| Formula | Case | Functional | Remark | Result |
|---|---|---|---|---|
| W-on-Ga substitutional defect near the amorphous Al2O3/amorphous InGaZnO4 heterointerface | d = 0.6 Å from interface 2 into a-InGaZnO4, local coordination 5 × O | TASK | one site in one model; one charge is only metastable; the glass itself may hold the carrier; not converged with the cell's size; an unsure charge correction | (+2/0) charge transition level above the VBM of amorphous InGaZnO4 2.69 eV |
| C on O's site with added H near the interface of amorphous SiO2 on amorphous InGaZnO4 | 1.2 Å into the amorphous SiO2 from interface 1 | r2SCAN | one site in one model; a metastable level in HSE06; the passivant doesn't stay bonded at the defect; the defect moves or rebonds away from this site; a nearby site is lower; a lower state of another sort isn't counted; includes a wider rearrangement of the stack; an unsure charge correction; the same calculation in HSE06 missed its lab check | (+4/+3) charge transition level above the VBM of amorphous InGaZnO4 1.24 eV |